DFT results

| Crystal | Symmetry | Case | Functional | Remark | Result |
|---|---|---|---|---|---|
| H/Si(100)-(2×1) at 1 ML coverage (one H on each dimerized Si) | - | band of the bend of SiH bonded to three Si (6 modes per cell) at the reacting site after the step Si-H* + Mo(NtBu)2(NMe2)2 → Si-Mo(NtBu)2(NMe2)* + HNMe2, 1.2 nm² per periodic cell | rev-vdW-DF2 | the product may have lower forms | harmonic wavenumber (intensity-weighted mean) 603 cm-1 |
| amorphous SiO$_2$ with a surface OH density of 4.1 nm⁻² | - | band of the antisymmetric C-H stretch of CH3 bonded to O (the lower in wavenumber of 2 such; one mode per cell) at the reacting site after the step O-H* + O-Hf(OMe)3* → (O)2Hf(OMe)2* + MeOH (earlier: Hf(OMe)4 monomer binds at O-H and loses OMe as MeOH), 1.5 nm² per periodic cell | r2SCAN+rVV10 | such values missed their lab check in r2SCAN+rVV10; one small patch, and a learned potential made the glass; the product may have lower forms | harmonic wavenumber 3002 cm-1; anharmonic wavenumber (Morse estimate) 2870 cm-1; harmonic wavenumber with D in place of H 2226 cm-1 |
| bare Ru(0001) surface | - | band of the bend of CH bonded to two C and Co (the 5th highest in wavenumber of 6 such; 2 modes per cell) at the reacting site after the step CoCp(CO)2 → Co(C5H5)(CO)* + CO*, 1.0 nm² per periodic cell | r2SCAN+rVV10 | such values missed their lab check in r2SCAN+rVV10; the product may have lower forms | harmonic wavenumber (intensity-weighted mean) 921 cm-1; harmonic wavenumber with D in place of H 738 cm-1 |
| (0001) surface of β-Si$_3$N$_4$ bearing 6.0 NH$_2$ and 6.0 NH per square nanometer | - | band of the bend of NH bonded to two Si (mixed with the antisymmetric Si-N stretch of NH bonded to two Si; the 2nd highest in wavenumber of 3 such; one mode per cell) at the reacting site after the step N-H* + HfI4 → N-HfI3* + HI, 1.5 nm² per periodic cell | rev-vdW-DF2 | such values missed their lab check in r2SCAN+rVV10; the product may have lower forms | harmonic wavenumber 1135 cm-1 |
| OH-covered monoclinic HfO$_2$(-111) (2.3 terminal OH nm⁻², 2.3 bridging OH nm⁻²) | - | band of the Hf-F stretch of F bonded to Hf and W (mixed with the antisymmetric W-F stretch of F bonded to Hf and W; skeletal bend at W bonded to five F and two O; the lower in wavenumber of 2 such; one mode per cell) at the reacting site after the step O-H* + WF6 → O-WF5* + HF, 1.3 nm² per periodic cell | r2SCAN+rVV10 | such values missed their lab check in r2SCAN+rVV10; other bonds also changed, which the equation doesn't show; the product may have lower forms | harmonic wavenumber 450 cm-1; harmonic wavenumber with D in place of H 450 cm-1 |
| molybdenite (molybdenum disulphide) | P6$_3$/mmc | complex of a substitutional C impurity at the S site and a substitutional C impurity at the S site, 2H polytype, at the measured lattice, charge -1, D3h symmetry, local vibrational mode: the highest of 5, shared by the defect's C and C | HSE06 | - | harmonic wavenumber 739 cm-1 |
| α-aluminum oxide | - | complex of a substitutional C impurity at the O site and a Cu interstitial, charge 0, C1 symmetry, local vibrational mode: the highest of 2 | PBEsol at r2SCAN's lattice | its lab check passed, but had no case like this | harmonic wavenumber 949 cm-1 |